Calculations on Mg2Ag5Au5 [C2/m] with r2SCAN meta-GGA yield an unscreened Drude ħω_p of 6.93 eV, a minimum unscreened plasma energy over polarizations of 6.69 eV, a localized surface plasmon resonance quality factor −ε1/ε2 at 633 nm of 3.2, a solar-weighted absorptance of an optically thick sample of 18 %, a visible light transmittance of a 10 nm film of 48 % and a spectral width of the hyperbolic regime of 0.00 eV.